Q: What does r2SCAN give for an O atom (bonded to 3 In and 1 Ga; 3.07 Å from the defect) at interstitial H (charge -1; as H on metal; nearest metals In at 1.8 Å, In at 1.8 Å, Ga at 2.7 Å, Ga at 3.1 Å and In at 3.2 Å) in amorphous-phase InGaZnO4 (remark: such values missed their lab check; a learned potential made the glass; usually not the lowest form at this charge)?
A: The electric quadrupole coupling constant C_Q of the O-17 nucleus is 1.69 MHz and the EFG asymmetry parameter η is 0.80.